{"compound": "LaCuAl2Ga", "space_group": "I4mm", "system": "+3% biaxial strain in the (001) plane", "method": "MACE-MPA-0 (machine-learned potential)", "lowest zone-center optical phonon frequency (negative if imaginary) [1/cm]": 87.67}
{"compound": "cubic Nb3Ru", "space_group": "Fm-3m, #225", "method": "OFR2", "average volume per atom [Å³/atom]": 16.4}
{"compound": "tetragonal Ba2InO3Br", "space_group": "P4/nmm, #129", "method": "MACE-MPA-0+D3(BJ) (machine-learned potential)", "E_form [eV per atom]": -2.45}
{"compound": "Hf2Zr4Ga3O3", "space_group": "P1", "method": "LDA", "remark": "doubtful: it includes the strain energy of another functional's geometry", "enthalpy of mixing ΔH_mix from the R3m end members Hf2GaO and Zr2GaO [meV per atom]": 0.729}
{"compound": "trigonal SrFeOsO6", "space_group": "P312, #149", "method": "PBEsol+U+SOC", "remark": "doubtful: it includes the strain energy of another functional's geometry", "enthalpy of mixing ΔH_mix from the P-31m end members SrOs2O6 and SrFe2O6 [meV per atom]": -12.50}
{"compound": "tetragonal Au4Sn3", "space_group": "I4/mmm, #139", "method": "BEEF-vdW", "E_form [eV per atom]": -0.05}
{"compound": "cassiterite (SnO2)", "system": "[100] axis strained uniaxially by +1.2%", "method": "r2SCAN", "remark": "without LO-TO splitting", "highest-frequency Γ mode without LO–TO splitting [1/cm]": 759, "expt.": "unstrained SnO2 (rutile, P42/mnm): highest zone-centre phonon = 776 cm⁻¹ (B2g Raman)"}
{"compound": "Cs2HSeI", "space_group": "P21/m", "method": "PBEsol", "average volume per atom [Å³/atom]": 41.6}